According to DFT (r2SCAN), an O atom (bonded to 4 In; 3.42 Å from the defect) at interstitial H (charge -1; as H on metal; nearest metals In at 1.8 Å, In at 3.1 Å, In at 3.4 Å, In at 3.5 Å and In at 3.5 Å) in amorphous InGaZnO_x (In/Ga/Zn molar ratio 4/1/1) (remark: not checked against measurements; a learned potential made the glass; usually not the lowest form at this charge; without the cell's charged background, about 0.2 eV higher per unit of positive charge; with the core hole its sign may differ) has an initial-state chemical shift of the O 1s binding energy from its mean in the defect-free film of 0.30 eV and an initial-state O 1s core-level shift (CLS) from the same atom's binding energy in the pristine structure of -0.01 eV. According to DFT (r2SCAN), an O atom (bonded to 3 In and 1 Zn; 3.89 Å from the defect) at interstitial H (charge -1; as H on metal; nearest metals In at 1.8 Å, In at 1.9 Å, Zn at 2.9 Å, In at 3.0 Å and In at 3.2 Å) in amorphous In-Zn oxide (In:Zn = 2:1) (remark: not checked against measurements; a learned potential made the glass; usually not the lowest form at this charge; without the cell's charged background, about 0.2 eV higher per unit of positive charge; with the core hole its sign may differ) has an initial-state chemical shift of the O 1s binding energy from its mean in the defect-free film of 0.09 eV and an initial-state O 1s core-level shift (CLS) from the same atom's binding energy in the pristine structure of 0.09 eV. At the DFT (r2SCAN) level, an O atom (bonded to 2 In, 1 Ga and 1 Zn; 3.67 Å from the defect) at interstitial H (charge +1; as a hydroxyl; nearest metals Ga at 2.4 Å, Ga at 2.6 Å, In at 2.7 Å, Ga at 2.8 Å and Ga at 3.0 Å) in amorphous InGaZnO_x (In/Ga/Zn molar ratio 2/3/1) (remark: not checked against measurements; a learned potential made the glass; without the cell's charged background, about 0.2 eV higher per unit of positive charge; with the core hole its sign may differ) shows an initial-state chemical shift of the O 1s binding energy from its mean in the defect-free film of -0.17 eV and an initial-state O 1s core-level shift (CLS) from the same atom's binding energy in the pristine structure of -0.01 eV. At the DFT (r2SCAN) level, an O atom (bonded to 2 In, 1 Ga and 1 Zn; 2.89 Å from the defect) at interstitial H (charge -1; as H on metal; nearest metals Zn at 1.6 Å, In at 1.9 Å, Zn at 2.5 Å, Ga at 3.5 Å and Ga at 3.5 Å) in a-InGaZnO4 (remark: not checked against measurements; a learned potential made the glass; usually not the lowest form at this charge; without the cell's charged background, about 0.2 eV higher per unit of positive charge; with the core hole its sign may differ) shows an initial-state chemical shift of the O 1s binding energy from its mean in the defect-free film of 0.49 eV and an initial-state O 1s core-level shift (CLS) from the same atom's binding energy in the pristine structure of 0.05 eV. At the DFT (r2SCAN) level, an O atom (bonded to 1 Ga and 2 Zn; 3.00 Å from the defect) at an O vacancy holding one H (charge +1; as H on metal; the missing O was bonded to 1 Ga and 2 Zn; nearest metals Ga at 1.7 Å, Zn at 2.0 Å, Zn at 2.1 Å, Ga at 3.0 Å and Zn at 3.4 Å) in amorphous Ga-Zn oxide (Ga:Zn = 1:2) (remark: not checked against measurements; a learned potential made the glass; without the cell's charged background, about 0.2 eV higher per unit of positive charge; with the core hole its sign may differ) shows an initial-state chemical shift of the O 1s binding energy from its mean in the defect-free film of 0.35 eV and an initial-state O 1s core-level shift (CLS) from the same atom's binding energy in the pristine structure of 0.14 eV. At the DFT (r2SCAN) level, an O atom (bonded to 3 Ga; 3.24 Å from the defect) at interstitial H (charge -1; as H on metal; nearest metals Ga at 1.6 Å, Ga at 2.5 Å, Ga at 3.0 Å, Ga at 3.2 Å and Ga at 3.3 Å) in a-Ga2O3 (remark: not checked against measurements; a learned potential made the glass; usually not the lowest form at this charge; includes a lasting rearrangement of the glass; without the cell's charged background, about 0.2 eV higher per unit of positive charge; with the core hole its sign may differ) shows an initial-state chemical shift of the O 1s binding energy from its mean in the defect-free film of 0.70 eV and an initial-state O 1s core-level shift (CLS) from the same atom's binding energy in the pristine structure of 0.11 eV. At the DFT (r2SCAN) level, an O atom (bonded to 2 In and 2 Ga; 3.14 Å from the defect) at an O vacancy (charge +2; the missing O was bonded to 1 In, 1 Ga and 1 Zn; nearest metals In at 2.1 Å, Ga at 2.1 Å, Zn at 2.4 Å, In at 3.2 Å and Ga at 3.3 Å) in amorphous InGaZnO_x (In/Ga/Zn molar ratio 3/1/1) (remark: not checked against measurements; a learned potential made the glass; without the cell's charged background, about 0.2 eV higher per unit of positive charge; with the core hole its sign may differ) shows an initial-state chemical shift of the O 1s binding energy from its mean in the defect-free film of 0.73 eV and an initial-state O 1s core-level shift (CLS) from the same atom's binding energy in the pristine structure of -0.22 eV. According to DFT (r2SCAN), an O atom (bonded to 4 In; to 3 In without the defect; 3.04 Å from the defect) at an O vacancy (charge 0; the missing O was bonded to 3 In; nearest metals In at 1.5 Å, In at 2.2 Å, In at 2.6 Å, In at 3.5 Å and Zn at 3.5 Å) in amorphous InGaZnO_x (In/Ga/Zn molar ratio 5/1/6) (remark: not checked against measurements; a learned potential made the glass; includes a lasting rearrangement of the glass; with the core hole its sign may differ) has an initial-state chemical shift of the O 1s binding energy from its mean in the defect-free film of -0.23 eV and an initial-state O 1s core-level shift (CLS) from the same atom's binding energy in the pristine structure of 0.41 eV. At the DFT (r2SCAN) level, an O atom (bonded to 2 Ga and 2 Zn; 2.41 Å from the defect) at an O vacancy holding two H (charge 0; as two H on metals; the missing O was bonded to 2 Ga and 2 Zn; nearest metals Ga at 2.2 Å, Ga at 2.4 Å, Zn at 2.5 Å, Zn at 2.6 Å and Ga at 3.6 Å) in amorphous Ga-Zn oxide (Ga:Zn = 2:1) (remark: not checked against measurements; a learned potential made the glass; with the core hole its sign may differ) shows an initial-state chemical shift of the O 1s binding energy from its mean in the defect-free film of -0.31 eV and an initial-state O 1s core-level shift (CLS) from the same atom's binding energy in the pristine structure of 0.27 eV. According to DFT (r2SCAN), an O atom (neighbours Zn at 1.90 Å (which has 3 O), Zn at 1.92 Å (3 O), Zn at 1.98 Å (4 O), Zn at 2.01 Å (4 O); 3.5 Å from the defect) at an O vacancy holding one H (charge +1; as H on metal; the missing O was bonded to 1 In and 3 Zn; nearest metals In at 2.0 Å, Zn at 2.1 Å, Zn at 2.3 Å, Zn at 3.1 Å and Zn at 3.2 Å) in amorphous oxide of In and Zn in the atomic ratio 1:5 (remark: not checked against measurements; a learned potential made the glass; without the cell's charged background, about 0.2 eV higher per unit of positive charge; with the core hole its sign may differ) has an initial-state chemical shift of the O 1s binding energy from its mean in the defect-free film of 0.49 eV and an initial-state O 1s core-level shift (CLS) from the same atom's binding energy in the pristine structure of 0.56 eV. According to DFT (r2SCAN), an O atom (neighbours Ga at 1.83 Å (which has 4 O), Ga at 1.85 Å (4 O), In at 2.53 Å (6 O); 2.79 Å from the defect) at an O vacancy (charge +2; the missing O was bonded to 1 In and 3 Ga; nearest metals Ga at 1.8 Å, Ga at 2.3 Å, In at 2.8 Å, Ga at 3.2 Å and Ga at 3.5 Å) in amorphous oxide of In and Ga in the atomic ratio 1:2 (remark: not checked against measurements; a learned potential made the glass; without the cell's charged background, about 0.2 eV higher per unit of positive charge; with the core hole its sign may differ) has an initial-state chemical shift of the O 1s binding energy from its mean in the defect-free film of -0.10 eV and an initial-state O 1s core-level shift (CLS) from the same atom's binding energy in the pristine structure of -0.41 eV. According to DFT (r2SCAN), an O atom (bonded to 3 In; 3.11 Å from the defect) at an O vacancy with one H 3.3 Å away (charge -1; as H on metal; the missing O was bonded to 3 In; the metals nearest to the vacant site are In at 1.4 Å, In at 1.9 Å, In at 2.3 Å, In at 3.1 Å and In at 3.8 Å) in a-In2O3 (remark: not checked against measurements; a learned potential made the glass; metals trap two of the electrons, and in HSE06 such forms are almost never as stable as charge +1; without the cell's charged background, about 0.2 eV higher per unit of positive charge; with the core hole its sign may differ) has an initial-state chemical shift of the O 1s binding energy from its mean in the defect-free film of -0.41 eV and an initial-state O 1s core-level shift (CLS) from the same atom's binding energy in the pristine structure of -0.36 eV. According to DFT (r2SCAN), an O atom (bonded to 3 In and 1 Zn; 2.30 Å from the defect) at two interstitial H from a split H2 (charge 0; as one H on metal and a hydroxyl; the metals nearest to either H are Zn at 1.7 Å, Zn at 2.0 Å, In at 2.5 Å, In at 2.6 Å and In at 2.6 Å) in amorphous InGaZnO_x (In/Ga/Zn molar ratio 5/1/3) (remark: not checked against measurements; a learned potential made the glass; with the core hole its sign may differ) has an initial-state chemical shift of the O 1s binding energy from its mean in the defect-free film of 0.24 eV and an initial-state O 1s core-level shift (CLS) from the same atom's binding energy in the pristine structure of -0.06 eV. According to DFT (r2SCAN), an O atom (bonded to 2 In and 1 Ga; 3.48 Å from the defect) at interstitial H (charge -1; as a hydroxyl; nearest metals Ga at 2.3 Å, Ga at 2.4 Å, In at 2.6 Å, In at 2.8 Å and Ga at 3.0 Å) in amorphous oxide of In and Ga in the atomic ratio 2:1 (remark: not checked against measurements; a learned potential made the glass; it may ionize in a larger cell; metals trap two of the electrons, and in HSE06 such forms are almost never as stable as charge +1; includes a lasting rearrangement of the glass; without the cell's charged background, about 0.2 eV higher per unit of positive charge; with the core hole its sign may differ) has an initial-state chemical shift of the O 1s binding energy from its mean in the defect-free film of -0.20 eV and an initial-state O 1s core-level shift (CLS) from the same atom's binding energy in the pristine structure of -0.05 eV. At the DFT (r2SCAN) level, an O atom (bonded to 1 In, 1 Ga and 1 Zn; 2.49 Å from the defect) at interstitial H (charge -1; as H on metal; nearest metals Zn at 1.6 Å, Zn at 1.8 Å, Ga at 2.5 Å, Zn at 3.1 Å and In at 3.2 Å) in amorphous InGaZnO_x (In/Ga/Zn molar ratio 1/3/6) (remark: not checked against measurements; a learned potential made the glass; usually not the lowest form at this charge; without the cell's charged background, about 0.2 eV higher per unit of positive charge; with the core hole its sign may differ) shows an initial-state chemical shift of the O 1s binding energy from its mean in the defect-free film of 0.13 eV and an initial-state O 1s core-level shift (CLS) from the same atom's binding energy in the pristine structure of -0.12 eV. At the DFT (r2SCAN) level, an O atom (bonded to 1 In and 2 Ga; 2.85 Å from the defect) at an O vacancy (charge 0; the missing O was bonded to 1 In and 2 Ga; nearest metals Ga at 1.5 Å, In at 1.8 Å, Ga at 2.3 Å, Ga at 3.2 Å and Ga at 3.4 Å) in amorphous oxide of In and Ga in the atomic ratio 1:5 (remark: not checked against measurements; a learned potential made the glass; with the core hole its sign may differ) shows an initial-state chemical shift of the O 1s binding energy from its mean in the defect-free film of 0.59 eV and an initial-state O 1s core-level shift (CLS) from the same atom's binding energy in the pristine structure of 0.04 eV. According to DFT (r2SCAN), an O atom (bonded to 1 In and 2 Zn; 3.53 Å from the defect) at an O vacancy (charge 0; the missing O was bonded to 2 In, 1 Ga and 1 Zn; nearest metals Ga at 1.6 Å, In at 1.9 Å, Zn at 2.3 Å, In at 2.7 Å and Ga at 3.0 Å) in amorphous In-Ga-Zn oxide (In:Ga:Zn = 1:1:2) (remark: not checked against measurements; a learned potential made the glass; includes a lasting rearrangement of the glass; with the core hole its sign may differ) has an initial-state chemical shift of the O 1s binding energy from its mean in the defect-free film of -0.52 eV and an initial-state O 1s core-level shift (CLS) from the same atom's binding energy in the pristine structure of 0.01 eV. According to DFT (r2SCAN), an O atom (neighbours Zn at 1.90 Å (which has 4 O), Zn at 1.92 Å (4 O), Zn at 1.93 Å (4 O), In at 2.58 Å (6 O); 2.68 Å from the defect) at interstitial H (charge -1; as H on metal; nearest metals Zn at 1.7 Å, In at 2.0 Å, Zn at 2.8 Å, In at 3.3 Å and Zn at 3.4 Å) in amorphous InGaZnO_x (In/Ga/Zn molar ratio 1/1/4) (remark: not checked against measurements; a learned potential made the glass; usually not the lowest form at this charge; without the cell's charged background, about 0.2 eV higher per unit of positive charge; with the core hole its sign may differ) has an initial-state chemical shift of the O 1s binding energy from its mean in the defect-free film of -0.23 eV and an initial-state O 1s core-level shift (CLS) from the same atom's binding energy in the pristine structure of -0.40 eV. At the DFT (r2SCAN) level, an O atom (bonded to 2 Ga and 1 Zn; 2.85 Å from the defect) at an O vacancy (charge 0; the missing O was bonded to 2 Ga and 1 Zn; nearest metals Ga at 1.4 Å, Ga at 1.6 Å, Zn at 2.3 Å, Ga at 2.8 Å and Ga at 3.2 Å) in amorphous Ga-Zn oxide (Ga:Zn = 5:1) (remark: not checked against measurements; a learned potential made the glass; with the core hole its sign may differ) shows an initial-state chemical shift of the O 1s binding energy from its mean in the defect-free film of 0.26 eV and an initial-state O 1s core-level shift (CLS) from the same atom's binding energy in the pristine structure of 0.20 eV. According to DFT (r2SCAN), an O atom (bonded to 2 In, 1 Ga and 1 Zn; 2.94 Å from the defect) at an O vacancy holding one H (charge -1; as H on metal; the missing O was bonded to 1 In, 1 Ga and 1 Zn; nearest metals Ga at 1.8 Å, Zn at 2.5 Å, In at 2.6 Å, Zn at 3.0 Å and In at 3.5 Å) in amorphous InGaZnO_x (In/Ga/Zn molar ratio 4/2/3) (remark: not checked against measurements; a learned potential made the glass; it may ionize in a larger cell; metals trap two of the electrons, and in HSE06 such forms are almost never as stable as charge +1; without the cell's charged background, about 0.2 eV higher per unit of positive charge; with the core hole its sign may differ) has an initial-state chemical shift of the O 1s binding energy from its mean in the defect-free film of 0.14 eV and an initial-state O 1s core-level shift (CLS) from the same atom's binding energy in the pristine structure of -0.05 eV. According to DFT (r2SCAN), an O atom (bonded to 1 In and 2 Ga; to 1 In and 3 Ga without the defect; 2.60 Å from the defect) at an O vacancy (charge +2; the missing O was bonded to 2 In and 2 Ga; nearest metals Ga at 2.0 Å, Ga at 2.1 Å, In at 2.4 Å, In at 2.5 Å and Ga at 3.2 Å) in amorphous In-Ga oxide (In:Ga = 1:1) (remark: not checked against measurements; a learned potential made the glass; without the cell's charged background, about 0.2 eV higher per unit of positive charge; with the core hole its sign may differ) has an initial-state chemical shift of the O 1s binding energy from its mean in the defect-free film of -0.02 eV and an initial-state O 1s core-level shift (CLS) from the same atom's binding energy in the pristine structure of 0.42 eV. According to DFT (r2SCAN), an O atom (bonded to 4 In; 3.50 Å from the defect) at an O vacancy (charge +2; the missing O was bonded to 3 In; nearest metals In at 2.3 Å, In at 2.4 Å, In at 2.4 Å, In at 3.2 Å and In at 3.5 Å) in amorphous In-Zn oxide (In:Zn = 5:1) (remark: not checked against measurements; a learned potential made the glass; without the cell's charged background, about 0.2 eV higher per unit of positive charge; with the core hole its sign may differ) has an initial-state chemical shift of the O 1s binding energy from its mean in the defect-free film of 0.77 eV and an initial-state O 1s core-level shift (CLS) from the same atom's binding energy in the pristine structure of 0.21 eV. At the DFT (r2SCAN) level, an O atom (neighbours Zn at 2.00 Å (which has 3 O), In at 2.11 Å (6 O), In at 2.20 Å (6 O), Zn at 2.38 Å (4 O); 2.7 Å from the defect) at an O vacancy holding two H (charge 0; as two H on metals; the missing O was bonded to 2 In and 2 Zn; nearest metals In at 2.1 Å, Zn at 2.2 Å, Zn at 2.4 Å, In at 2.8 Å and Zn at 3.0 Å) in amorphous oxide of In and Zn in the atomic ratio 1:2 (remark: not checked against measurements; a learned potential made the glass; includes a lasting rearrangement of the glass; with the core hole its sign may differ) shows an initial-state chemical shift of the O 1s binding energy from its mean in the defect-free film of -0.20 eV and an initial-state O 1s core-level shift (CLS) from the same atom's binding energy in the pristine structure of -0.64 eV. According to DFT (r2SCAN), an O atom (bonded to 3 Ga; 2.56 Å from the defect) at an O vacancy (charge +2; the missing O was bonded to 2 Ga and 1 Zn; nearest metals Ga at 2.1 Å, Ga at 2.4 Å, Ga at 2.8 Å, Ga at 3.0 Å and Zn at 3.2 Å) in amorphous InGaZnO_x (In/Ga/Zn molar ratio 1/4/1) (remark: not checked against measurements; a learned potential made the glass; without the cell's charged background, about 0.2 eV higher per unit of positive charge; with the core hole its sign may differ) has an initial-state chemical shift of the O 1s binding energy from its mean in the defect-free film of 0.30 eV and an initial-state O 1s core-level shift (CLS) from the same atom's binding energy in the pristine structure of 0.32 eV. At the DFT (r2SCAN) level, an O atom (bonded to 2 Ga and 1 Zn; to 2 Ga and 2 Zn without the defect; 3.66 Å from the defect) at interstitial H (charge -1; as a hydroxyl; nearest metals Ga at 2.4 Å, In at 2.8 Å, Zn at 2.9 Å, Zn at 3.0 Å and Ga at 3.6 Å) in amorphous InGaZnO_x (In/Ga/Zn molar ratio 3/2/1) (remark: not checked against measurements; a learned potential made the glass; it may ionize in a larger cell; metals trap two of the electrons, and in HSE06 such forms are almost never as stable as charge +1; includes a lasting rearrangement of the glass; without the cell's charged background, about 0.2 eV higher per unit of positive charge; with the core hole its sign may differ) shows an initial-state chemical shift of the O 1s binding energy from its mean in the defect-free film of -0.36 eV and an initial-state O 1s core-level shift (CLS) from the same atom's binding energy in the pristine structure of -0.92 eV. At the DFT (r2SCAN) level, an O atom (bonded to 2 In and 2 Zn; 3.40 Å from the defect) at an O vacancy with one H 2.2 Å away (charge -1; as H on metal; the missing O was bonded to 2 In and 1 Zn; the metals nearest to the vacant site are Zn at 1.7 Å, In at 1.7 Å, In at 1.9 Å, Zn at 3.1 Å and Zn at 3.5 Å) in amorphous oxide of In and Zn in the atomic ratio 1:1 (remark: not checked against measurements; a learned potential made the glass; it may ionize in a larger cell; metals trap two of the electrons, and in HSE06 such forms are almost never as stable as charge +1; without the cell's charged background, about 0.2 eV higher per unit of positive charge; with the core hole its sign may differ) shows an initial-state chemical shift of the O 1s binding energy from its mean in the defect-free film of -0.08 eV and an initial-state O 1s core-level shift (CLS) from the same atom's binding energy in the pristine structure of -0.15 eV. At the DFT (r2SCAN) level, an O atom (bonded to 1 Ga and 3 Zn; to 2 Ga and 1 Zn without the defect; 3.41 Å from the defect) at interstitial H (charge +1; as a hydroxyl; nearest metals Ga at 2.3 Å, Zn at 2.4 Å, Zn at 2.4 Å, Ga at 2.7 Å and Zn at 2.7 Å) in amorphous In-Ga-Zn oxide (In:Ga:Zn = 1:3:2) (remark: not checked against measurements; a learned potential made the glass; without the cell's charged background, about 0.2 eV higher per unit of positive charge; with the core hole its sign may differ) shows an initial-state chemical shift of the O 1s binding energy from its mean in the defect-free film of -0.14 eV and an initial-state O 1s core-level shift (CLS) from the same atom's binding energy in the pristine structure of -0.14 eV. According to DFT (r2SCAN), an O atom (bonded to 2 In and 2 Zn; 2.48 Å from the defect) at interstitial H (charge +1; as a hydroxyl; nearest metals In at 2.5 Å, Ga at 2.5 Å, In at 2.6 Å, In at 2.7 Å and Zn at 2.8 Å) in amorphous InGaZnO_x (In/Ga/Zn molar ratio 3/1/2) (remark: not checked against measurements; a learned potential made the glass; without the cell's charged background, about 0.2 eV higher per unit of positive charge; with the core hole its sign may differ) has an initial-state chemical shift of the O 1s binding energy from its mean in the defect-free film of -0.45 eV and an initial-state O 1s core-level shift (CLS) from the same atom's binding energy in the pristine structure of 0.02 eV. According to DFT (r2SCAN), an O atom (bonded to 4 Zn; 3.01 Å from the defect) at an O vacancy holding one H (charge +1; as H on metal; the missing O was bonded to 1 In and 3 Zn; nearest metals Zn at 1.8 Å, In at 2.1 Å, Zn at 2.5 Å, Zn at 2.6 Å and Zn at 2.9 Å) in amorphous oxide of In and Zn in the atomic ratio 1:3 (remark: not checked against measurements; a learned potential made the glass; without the cell's charged background, about 0.2 eV higher per unit of positive charge; with the core hole its sign may differ) has an initial-state chemical shift of the O 1s binding energy from its mean in the defect-free film of 0.58 eV and an initial-state O 1s core-level shift (CLS) from the same atom's binding energy in the pristine structure of 0.08 eV. According to DFT (r2SCAN), an O atom (bonded to 4 In; 3.25 Å from the defect) at an O vacancy with one H 3.1 Å away (charge -1; as H on metal; the missing O was bonded to 4 In; the metals nearest to the vacant site are In at 1.7 Å, In at 1.9 Å, In at 2.2 Å, In at 3.1 Å and In at 3.7 Å) in amorphous InGaZnO_x (In/Ga/Zn molar ratio 10/1/1) (remark: not checked against measurements; a learned potential made the glass; it may ionize in a larger cell; metals trap two of the electrons, and in HSE06 such forms are almost never as stable as charge +1; without the cell's charged background, about 0.2 eV higher per unit of positive charge; with the core hole its sign may differ) has an initial-state chemical shift of the O 1s binding energy from its mean in the defect-free film of -0.05 eV and an initial-state O 1s core-level shift (CLS) from the same atom's binding energy in the pristine structure of 0.00 eV.